Calculations on the reaction Si-H* + Ge2H6 → Si-GeH2(GeH3)* + H2 on Si(110) slab with one H adsorbed on each Si atom of the top layer (1.25 nm² supercell) with HSE06-D3(BJ)//r2SCAN+rVV10 (remark: r2SCAN+rVV10 missed its lab check on barriers; a lower path may exist) yield an E<sub>a</sub> from the adsorbed state of 2.56 eV and a transition-state energy referenced to the reactants at infinite separation of 2.19 eV.